DFT results

compound & space group & system & method & remark & result \\
\hline
C & R$\bar{3}$m, rhombohedral & Si$_\text{C}$ center (site 1 of 2), 1 in 64 & optB88-vdW & doubtful: it includes the strain energy of another functional's geometry & substitution energy 3.74 eV \\
Co$_{2}$NiCu$_{5}$ & Pmm2, orthorhombic & Cu$_\text{Ni}$[0] center, 32-atom cell & r2SCAN meta-GGA & - & density of states within about 0.4 eV of the Fermi level 0.563 states/eV per atom; spin polarisation near the Fermi level -35.78 %; net spin moment of the cell 14.52 μB; largest spin moment on one atom 1.918 μB \\
Cs2CdF4 & I4/mmm & - & HSE06 hybrid DFT & doubtful & hole mass (harmonic mean over directions) 1.566 m_e \\
BiSeO$_{3}$Cl & P2$_{1}$2$_{1}$2$_{1}$, orthorhombic & Sb$_\text{Se}$ center, 1 in 4 & MACE-MPA-0+D3(BJ) (machine-learned potential) & - & substitution energy -0.57 eV \\